When orthorhombic Na2GeO3 (space group #36) is calculated with DFT (PBE), the modulus of elasticity in shear is 27.5 GPa and the elastic modulus is 70 GPa. We ran DFT (PBE) on tetragonal Na2HgO2 (space group #139) and found that its modulus of elasticity in shear is 21.9 GPa and its elastic modulus is 56 GPa. We ran DFT (r2SCAN) on orthorhombic CuTaS2 (space group #62) and found that its modulus of elasticity in shear is 62 GPa and its elastic modulus is 156 GPa. We ran DFT (r2SCAN) on VNi4Be (space group P4/nmm) and found that its modulus of elasticity in shear is 116 GPa and its elastic modulus is 297 GPa. When chalcopyrite CdSiP2 is calculated with DFT (r2SCAN), the modulus of elasticity in shear is 43 GPa and the elastic modulus is 109 GPa. When orthorhombic Pd6PtHg2Tl (space group #65) is calculated with DFT (r2SCAN), the modulus of elasticity in shear is 32 GPa and the elastic modulus is 90 GPa. We ran DFT (r2SCAN) on cubic EuNbO3 (space group #221) and found that its modulus of elasticity in shear is 81.6 GPa and its elastic modulus is 215 GPa. We ran r²SCAN+rVV10 on tetragonal Rb4Cu4Br7Cl4 (space group #123) (NM calculation) and found that its modulus of elasticity in shear is 15.2 GPa and its elastic modulus is 39.4 GPa.